1. α-cristobalite SiO2(101) slab terminated by 4.9 single Si–OH groups per nm² of surface, etch step (*O)3Sn(OH) + HCl(g) → (*O)3SnCl + H2O(g) (HCl replacing OH; Sn in place of the reacting Si atom), periodic slab with a lateral area of 1.63 nm²: r2SCAN+rVV10 (remark: the saddle covers only a later part of the step) zero-point correction to the activation barrier (from the start of the path) -0.02 eV, zero-point correction to the barrier measured from the separated reactants 0.14 eV
2. Si(100)-(2×1), with one Br on each dimer atom, etch step (*Si)2(*SiBr)SiBr + HCl(g) → (*Si)2SiBrCl + *SiHBr (HCl breaking the Si-Si dimer bond), 1.18 nm² cell: r2SCAN+rVV10 ZPE correction to the activation energy from the adsorbed state -0.03 eV, zero-point correction to the barrier measured from the separated reactants -0.02 eV, ZPE correction to the reactant adsorption energy 0.01 eV, vibrational zero-point correction to the product energy with respect to the infinitely separated reactants 0.06 eV
3. Nb(110) with 0.8 Cl per nm² on its terrace, etch step *NbCl2 + *Cl → NbCl3(g) (the Nb is an adatom, and takes Cl from the terrace), 1.23 nm² cell: r2SCAN+rVV10 (remark: the saddle may be that of another motion) ΔZPE‡ -0.01 eV
4. H-passivated Si(001)-(2×1) with rebonded SB step edges, reaction H* + H* → H2(g) (recombinative desorption) at two neighbouring rebonded atoms at a step's foot (Si-H and Ge-H), 4.73 nm² slab cell: r2SCAN+rVV10 zero-point energy difference between transition state and initial state -0.09 eV, zero-point energy correction to the reaction energy to the separated products -0.15 eV
5. surface-fluorinated bixbyite In2O3(111) (F coverage: 3.4 atoms/nm²), ligand transfer F* + SiCl4 → Cl* + SiFCl3, which hands Cl to a top In atom (originally bonded to 3 O and 3 F), lateral cell area of 1.78 nm²: r2SCAN+rVV10 zero-point correction to the activation barrier from the adsorbed state 0.01 eV, ΔZPE‡ (separated reactants → TS) 0.03 eV, zero-point correction to the adsorption energy before reaction 0.02 eV, ΔZPE of reaction (separated reactants → separated products) 0.02 eV
6. H/Ge(110) surface, H-covered everywhere but the reaction site, reaction SiH3CH3(g) → SiH2CH3* + H* (dissociative adsorption) at two bonded surface atoms (bare Ge and bare Ge), 1.36 nm² slab cell: r2SCAN+rVV10 zero-point energy correction to the activation energy from the adsorbed state -0.03 eV, difference in zero-point energy between the transition state and the separated reactants -0.01 eV, zero-point energy correction to the adsorption energy before reaction 0.02 eV, ΔE_ZPE of the product state, referenced to the separated reactants 0.04 eV
7. clean GaN(000-1)-2×2 with Ga adatoms, reaction H2(g) → H* + H* (dissociative adsorption; H goes to the N rest atom and H to the Ga adatom) at an adatom and the nearest rest atom (bare Ga and bare N), 1.05 nm² cell: r2SCAN+rVV10 zero-point energy correction to the activation energy from the adsorbed state -0.01 eV, difference in zero-point energy between the transition state and the separated reactants 0.07 eV, zero-point energy correction to the adsorption energy before reaction 0.08 eV, ΔE_ZPE of the product state, referenced to the separated reactants 0.24 eV
8. otherwise adsorbate-free Si0.75Ge0.25(001) 2×1 surface, epitaxially strained to Si (−1.0%), reaction H* + H* → H2(g) (recombinative desorption) at neighbouring atoms of two dimers in one row (Si-H and Si-H), 2.36 nm² slab cell: r2SCAN+rVV10 (remark: one random arrangement of the alloy) zero-point energy difference between transition state and initial state -0.10 eV, zero-point energy correction to the reaction energy to the separated products -0.16 eV
9. H-covered 4H-SiC(000-1) with bilayer steps, reaction SiH4(g) + H* → SiH3* + H2(g) (exchange with a surface group; the molecule's Si atom gives one of its own H atoms to the leaving group, and takes the surface's) at a surface Si atom at a step's edge, 2.62 nm² cell: r2SCAN+rVV10 zero-point energy correction to the activation energy from the adsorbed state -0.12 eV, difference in zero-point energy between the transition state and the separated reactants -0.09 eV, zero-point energy correction to the adsorption energy before reaction 0.03 eV, ΔZPE of reaction (separated reactants → separated products) -0.12 eV
10. β-Si3N4(0001) with 6.0 NH2 and 6.0 NH per nm², reaction N-H* + SiMe3(NEt2) → N-SiMe3* + HNEt2 (first ligand exchange), 1.50 nm² cell: r2SCAN+rVV10 zero-point energy correction to the activation energy from the adsorbed state -0.03 eV, difference in zero-point energy between the transition state and the separated reactants -0.03 eV, zero-point energy correction to the adsorption energy before reaction 0.00 eV, ΔZPE of reaction (separated reactants → separated products) 0.04 eV
11. H-covered, 2×2-reconstructed InP(001) surface, reaction CH3(g) + H* → CH4(g) (abstraction by a radical) at a surface P atom, one hydrogen atom per dimer, 1.39 nm² surface cell: r2SCAN+rVV10 zero-point energy correction to the activation energy from the adsorbed state 0.00 eV, difference in zero-point energy between the transition state and the separated reactants 0.04 eV, zero-point energy correction to the adsorption energy before reaction 0.04 eV, ΔZPE of reaction (separated reactants → separated products) 0.17 eV
12. amorphous InGaZnO4 with a surface OH concentration of 6.9 per nm², reaction O-H* + O-SiH2Cl* → (O)2SiH2* + HCl (later ligand exchange; following O-H* + SiH2Cl2 → O-SiH2Cl* + HCl; the grafted Si is bonded to one O of the surface), 1.16 nm² slab cell: r2SCAN+rVV10 (remark: one patch of a glass that a learned potential made) zero-point energy difference between transition state and initial state 0.03 eV